First-principles data

## Cd₂Hg₂S₃Te (space group Pc, #7)
TM results
remark: doubtful: it includes the strain energy of another functional's geometry
E_mix (ref. Hg₄S₃Te and Cd₄S₃Te, both Pmn21): 3.002 meV per atom